Hf3Zr3NiSb2 (space group P-62m) was studied in r2SCAN meta-GGA, where its shear modulus equals 77.3 GPa, its Young's modulus of elasticity equals 193 GPa, its Poisson's ratio ν equals 0.25, its density equals 9.80 g cm⁻³, its inverse volume compressibility equals 127 GPa and its universal anisotropy factor A_U equals 0.14. Within r2SCAN meta-GGA, Ag1 Ca1 In6 (space group P4/mmm) is found to have a shear modulus of 6.2 GPa, a Young's modulus of elasticity of 17.6 GPa, a Poisson's ratio ν of 0.43, a density of 6.54 g cm⁻³, an inverse volume compressibility of 38.4 GPa and a universal anisotropy factor A_U of 9.0. Within r2SCAN meta-GGA, Ir1 P1 S1 (space group Pca21) is found to have a shear modulus of 137 GPa, a Young's modulus of elasticity of 335 GPa, a Poisson's ratio ν of 0.22, a density of 9.30 g cm⁻³, an inverse volume compressibility of 201 GPa and a universal anisotropy factor A_U of 0.34. As measured, Ir1 P1 S1 (pyrite type) has a density of 9.4 g/cm³ (298 K, X-ray density). Within r2SCAN meta-GGA, Pd1 Ti1 Zn1 (space group I4mm) is found to have a shear modulus of 39.8 GPa, a Young's modulus of elasticity of 110 GPa, a Poisson's ratio ν of 0.38, a density of 8.15 g cm⁻³, an inverse volume compressibility of 148 GPa and a universal anisotropy factor A_U of 17. B3 Ta1 Zr1 (space group Cmcm) was studied in r2SCAN meta-GGA, where its shear modulus equals 230 GPa, its Young's modulus of elasticity equals 536 GPa, its Poisson's ratio ν equals 0.17, its density equals 9.51 g cm⁻³, its inverse volume compressibility equals 268 GPa and its universal anisotropy factor A_U equals 0.15. Within r2SCAN meta-GGA, B3 Cl1 O9 Sr5 (space group C2221) is found to have a shear modulus of 30.3 GPa, a Young's modulus of elasticity of 80.7 GPa, a Poisson's ratio ν of 0.33, a density of 4.09 g cm⁻³, an inverse volume compressibility of 78.5 GPa and a universal anisotropy factor A_U of 0.57. Within r2SCAN meta-GGA, In4 Ti5 (space group I4/mmm) is found to have a shear modulus of 40.6 GPa, a Young's modulus of elasticity of 107 GPa, a Poisson's ratio ν of 0.32, a density of 6.76 g cm⁻³, an inverse volume compressibility of 97.3 GPa and a universal anisotropy factor A_U of 3.3. Sn2Se3 (space group P-3m1) was studied in r²SCAN+rVV10, where its shear modulus equals 17.5 GPa, its Young's modulus of elasticity equals 45.4 GPa, its Poisson's ratio ν equals 0.30, its density equals 6.03 g cm⁻³, its inverse volume compressibility equals 36.2 GPa and its universal anisotropy factor A_U equals 0.81.